Computed values

| Crystal | Symmetry | System | Functional | Remark | Result |
|---|---|---|---|---|---|
| low quartz (SiO2) | - | Tc_Si, net spin 4 μB at charge -1 and 3 μB at charge -2 | DFT-HSE06 | such values missed their lab check | emission FWHM at 0 K for hole capture in charge state -2 0.57 eV |
| FeAl | Pm-3m | brittle cleavage parallel to the (111) crystallographic plane, cut between atomic planes 0.82 Å apart, with Fe outermost on one side and Al on the other | DFT-r2SCAN | a lower, probably false magnetic state was set aside | cohesive stress at a rigid separation of 1.05 Å 34.1 GPa; cohesive stress at a rigid separation of 1.4 Å 25.6 GPa; cohesive stress at a rigid separation of 1.9 Å 16.1 GPa; cohesive stress at a rigid separation of 2.6 Å 7.84 GPa; cohesive stress at a rigid separation of 3.6 Å 2.19 GPa |
| monoclinic Ga2O3 | - | Ag_Ga, charge -1, spin 1/2, on the Ga site with 6 O at a mean 2.00 Å, about C1 symmetry, nucleus: O with 2 Ga at 1.81 to 1.90 Å and 1 Ag at 2.15 Å, 2.15 Å from the atom with the most spin | r2SCAN on HSE06 geometries | - | ¹⁷O C_Q 4.63 MHz; spin density integrated over the atom's Voronoi cell 0.128 electrons |
| hexagonal GaN | - | Mg_Ga–Zn_Ga complex, net spin 2 μB at charge 0 and 1 μB at charge -1 | DFT-HSE06 | depends on the cell's size | E(−/0) - E_VBM 0.21 eV; E_CBM - E(−/0) 3.00 eV |
| 4H-SiC | P63mc | S on C's site next to a vacancy of Si, 4H polytype, charge -2, on the Si site with 4 C at 1.88 to 1.89 Å and the C site with 4 Si at 1.88 to 1.90 Å, atom: Si with 3 C at 1.84 to 1.87 Å and 1 S at 2.19 Å, 2.2 Å from the defect | PBEsol ΔSCF on r2SCAN geometries | such values missed their lab check; the frozen core may make Si's shifts 10 to 20% too large | Si 2p BE shift referenced to the same crystallographic site in the pristine host -0.39 eV; Si 2p core-level binding energy shift relative to the average over Si sites in the perfect crystal -0.37 eV |
| amorphous indium zinc oxide with an atomic In:Zn ratio of 2:1 | - | O atom (neighbours In at 2.10 Å (which has 5 O), In at 2.11 Å (5 O), In at 2.14 Å (5 O); 2.44 Å from the defect) at an O vacancy holding two H (charge 0; as two H on metals; the missing O was bonded to 4 In; nearest metals In at 2.1 Å, In at 2.3 Å, In at 2.4 Å, In at 2.8 Å and Zn at 3.7 Å) | LAK ΔSCF on r2SCAN geometries | not checked against measurements; a learned potential made the glass | E_B(O 1s) − ⟨E_B(O 1s, defect-free film)⟩ -0.26 eV |
| B1 CaO with 4 substitutional Be on the Ca sublattice per 16-formula-unit supercell | - | one quasi-random cell, stress-free, space group P1, pseudocubic axes a ≤ b ≤ c | DFT-PBEsol | not checked against measurements | lattice parameter a 4.664 Å; lattice constant b 4.718 Å; length of lattice vector c 4.745 Å; V/f.u. 26.01 Å³; maximum deviation of the cell angles from 90° 4.4 degrees |
| amorphous 3:1:1 indium-gallium-zinc oxide | - | In atom (bonded to 6 O; 3.58 Å from the defect) at interstitial H (charge -1; as H on metal; nearest metals In at 1.9 Å, In at 1.9 Å, Ga at 3.2 Å, Ga at 3.3 Å and Ga at 3.3 Å) | DFT-r2SCAN | not checked against measurements; a learned potential made the glass; usually not the lowest form at this charge; without the cell's charged background, about 0.2 eV higher per unit of positive charge; with the core hole its sign may differ | initial-state indium 1s core-electron binding energy minus its mean value in the film without defects -0.34 eV; initial-state contribution to the In 1s binding energy shift, referenced to the same atom with no defect present -0.11 eV |
| uncovered amorphous InGaZnO4 | - | band of the rock of CH3 bonded to Al (the lower in wavenumber of 2 such; one mode per cell) at the reacting site after the step AlMe2* → AlMe* + Me* (earlier: AlMe3 monomer dissociates at its bond to Me), 1.2 nm² cell | DFT-PBEsol | not checked against measurements; one small patch, and a learned potential made the glass; the product may have lower forms; rough, from few k-points | sum of the two in-plane components of the infrared intensity per cell 90 km/mol |
| dissociation of adsorbed OH into H and O on the mixed Al/Rh-terminated (110) surface of RhAl at a precoverage of 8.9 O per nm² | - | 1.01 nm² cell | harmonic transition-state theory on rev-vdW-DF2 | this method missed its lab check on clean surfaces' barriers; the surface itself rearranges; the layer rearranges into a higher form than its reference, and a lower one may exist; the barrier may be too high, as the path starts above the reactants' lowest state; may include a further rebuilding of the surface | lg(k_rev/s⁻¹) at 300 °C, site-normalised, unit coverages 4.6 |
| theta-Al2O3 | - | migration of the Fe_Al–v_Al pair, path: the lowest for long-range travel along one line, charge -3 | DFT-PBEsol | a rival form or path lies close; the supercell may bias an open shell's anisotropy; not checked against measurements | biaxial strain sensitivity of the activation energy for migration, (001) plane, tension positive 7 meV/%; dE_m/dε (uniaxial stress ∥ [100], tensile ε > 0) -4 meV/% |
| Cu | Fm-3m | Zr randomly substituted for Cu, 5.8 per 100 lattice sites | r2SCAN on PBEsol geometries | - | approximate relative contribution of copper to the PDOS at E_F 84 %; approximate relative contribution of zirconium to the PDOS at E_F 16 % |